Within hybrid DFT (HSE06), AgHg<sub>2</sub>ScSe<sub>4</sub> [I-42m] is found to have an average electron effective mass of 0.21 m_e.